Q: What does r²SCAN give for Rb2MnFeC6N6 (Fm-3m)?
A: The V/N is 17.9 Å3/atom.

Task: estimate the LDA result for PdNi5 (P-62m, hexagonal) (lattice fixed to that of MnNi5).
Answer: density of electronic states g(E) within roughly 0.2 eV on either side of the Fermi level 1.877 states/eV per atom, DOS spin polarization near EF -82.65 % and largest single-site spin moment (m_max) 0.654 μB